Computed values

r2SCAN+rVV10 gives Ba6Sb3O2 [#139] an imaginary part of the dielectric constant due to interband transitions at 3 eV of 4.7 and an imaginary part of the dielectric constant due to interband transitions at 5 eV of 5.8.

r²SCAN predicts that Rh2CrGa [#225] has an average volume of rhodium atoms by Bader partitioning of 16.7 Å3, an average volume of chromium atoms by Bader partitioning of 9.8 Å3 and an average volume of gallium atoms by Bader partitioning of 11.3 Å3.

r2SCAN+U gives In3CrF6 [#225] a critical temperature for antiferromagnetic order of 1.9 K, a mean-field critical temperature of 3.2 K, a Weiss constant θ of -9.9 K and a magnon band width of 1.1 meV.

r2SCAN+U predicts that Cs3Mn4P12O36 [Cm] has a depth of the opposite-spin VBM below the overall VBM of 0.14 eV and an onset of opposite-spin states above the bottom of the conduction band of 2.46 eV.

r²SCAN gives CsIrZnH6 [#149] a volume per atom of 13.5 Å^3/atom.

r²SCAN gives SrAl2Sn2 [P-3m1] an aluminum 3p occupation number per atom of 1.9, an Al 3p-band center vs. EF (occupied states) of -3.96 eV, a tin 5s occupation number per atom of 1.4, a Sn 5s-band center vs. EF (occupied states) of -7.67 eV, a tin 5p occupation number per atom of 3.4 and a Sn 5p-band center vs. EF (occupied states) of -2.59 eV.

r²SCAN gives Mg2Au2Sn [#127] a gold 5d occupation number per atom of 9.8, an Au 5d-band center vs. EF (occupied states) of -5.17 eV, a tin 5s occupation number per atom of 1.7, a Sn 5s-band center vs. EF (occupied states) of -7.19 eV, a tin 5p occupation number per atom of 3.2 and a Sn 5p-band center vs. EF (occupied states) of -3.20 eV.

r²SCAN gives B8O [#12] a volume per atom of 7.4 Å^3/atom.

r²SCAN predicts that barium titanate [#194] has an incompressibility K of 133 GPa. In experiments on BaTiO3 (P4mm), the bulk modulus is 162 GPa.

r2SCAN+rVV10 predicts that Mg2In2Se4S [P-3m1] has an indium 5s occupation number per atom of 1.0, a DOS-weighted average of E − E_VBM over occupied In 5s states of -6.28 eV, an indium 5p occupation number per atom of 1.6, a selenium 4p occupation number per atom of 4.8, a DOS-weighted average of E − E_VBM over occupied Se 4p states of -2.28 eV and a sulfur 3p occupation number per atom of 5.4.

r2SCAN+U shifted to the HSE06 gap predicts that AgNiCoF6 [#15] has a RI (long-wavelength limit) of 1.92, a high-frequency dielectric constant ε∞ of 3.67, a real part of the complex refractive index at 589 nm of 1.47, a long-wavelength birefringence of 0.240, a birefringence at a wavelength of 589 nm of 1.451 and an optical absorption edge at 1 μm⁻¹ (direct transitions only) of 1.75 eV.

r²SCAN predicts that Rb2Rh3S4 [#69] has an electron DOS effective mass of 9.5 mₑ, a NC (300 K) of 7.4e+20 cm^-3, a splitting between the lowest CB and the next like-spin CB of 0.14 eV, a hole effective mass of 2.2 mₑ, a density of states effective mass of holes of 3.0 mₑ and a Nv at 300 K of 1.3e+20 cm^-3.

r²SCAN gives LaMgCu2Zn [#119] an unscreened intraband plasma energy of 5.51 eV, a minimum Drude plasma frequency over polarization directions of 5.40 eV, an energy of the lowest plasmon mode of 11.61 eV, a localized surface plasmon resonance quality factor −ε1/ε2 at 633 nm of 0.53, a fraction of incident sunlight absorbed by an opaque specimen of 30 % and a visible transmittance T_vis at a film thickness of 10 nm of 32 %.

r²SCAN predicts that Mo3MnB3 [#63] has an average volume of molybdenum atoms by Bader partitioning of 12.8 Å3, an average volume of manganese atoms by Bader partitioning of 9.7 Å3 and an average volume of boron atoms by Bader partitioning of 8.5 Å3.

r²SCAN gives Sc2Ir5SiB2 [#127] an average volume of scandium atoms by Bader partitioning of 9.2 Å3, an average volume of iridium atoms by Bader partitioning of 17.8 Å3, an average volume of silicon atoms by Bader partitioning of 10.2 Å3 and an average volume of boron atoms by Bader partitioning of 6.8 Å3.

r2SCAN+rVV10 gives Pt2TiS6 [#12] a bulk modulus B of 41 GPa.

r²SCAN gives Ti5Ta2Rh [#42] a ΔEf of -0.13 eV/atom.

r²SCAN predicts that β-PdBi has a ρ of 12.2 g/cm³. In the lab, PdBi (sobolevskite, P63/mmc) shows a density of 11.88 g/cm³ (X-ray density).

r²SCAN predicts that BaCrS2 [#129] has a density of states at the Fermi energy of 0.088 per eV per atom.

r²SCAN gives Ba3LaAu2Ga6 [#191] a lightness (L*) of 76, a colour parameter a* of -4, a b* value of 18 and a CIELAB chroma C* of 18.

r2SCAN+U gives Ba4CoRe2O12 [#166] an oxygen 2p occupation number per atom of 5.0 and a DOS-weighted average of E − E_VBM over occupied O 2p states of -2.74 eV.

r²SCAN predicts that LaNbSi3 [#194] has a bulk modulus B of 120 GPa.

r²SCAN gives YRhPd4 [#65] an ε1 at 633 nm of -9.9 and an Im(ε) at 633 nm of 20.

r²SCAN gives SrHgCd [#187] a mercury 5d occupation number per atom of 10, a Hg 5d-band center vs. EF (occupied states) of -7.49 eV, a cadmium 4d occupation number per atom of 10 and a Cd 4d-band center vs. EF (occupied states) of -9.17 eV.

r2SCAN+rVV10 gives BaTeSe2 [#21] a volume per atom of 35.5 Å^3/atom.

r2SCAN+rVV10 shifted to the HSE06 gap predicts that Cs2(O2)Br [#12] has a real part of the refractive index at 589 nm with the electric field 39° off the a axis of 1.56, a 589 nm refractive index for polarization 46° off the c-axis of 1.57 and a b-axis refractive index at 589 nm of 1.64.

r2SCAN+rVV10 predicts that Ga2Po5 [#87] has a calculated direct band gap with SOC of 0.45 eV.

r²SCAN gives SrCuMnS3 [#11] a Cu quadrupolar coupling constant CQ (absolute value) of 8.69 MHz, a highest Cu NQR frequency of 4.40 MHz, an EFG tensor eigenvalue Vzz for Mn of -1.64 ×10²¹ V/m², a (Vxx − Vyy)/Vzz at the Mn site of 0.80, a Mn quadrupolar coupling constant CQ (absolute value) of 13.1 MHz and a highest Mn NQR frequency of 3.57 MHz.

r²SCAN predicts that Bi6ZrO12 [#148] has a Js of 0.079 T and a spin polarization at the Fermi level of -64 %.

r²SCAN predicts that V5Mo4Co [#123] has a volume-specific absorption cross-section σ_abs/V of a small sphere in H₂O (400–700 nm) of 9.9 μm²/μm³ and a volume-specific absorption cross-section σ_abs/V of a small sphere in H₂O (700–1350 nm) of 3.7 μm²/μm³.

r2SCAN+U gives Ca2MnIrO6 [P21/m] a magnetic moment per atom of 0.20 μ_B/atom.

r2SCAN+rVV10 gives Tl3TbBi2Te6 [C2/m] (remark: 4f levels left out) a calculated band-gap energy of 0.87 eV.